Calculated properties

Ca2LaY [P4mm] / PET-OMat-S (machine-learned potential) / formation energy 0.05 eV/atom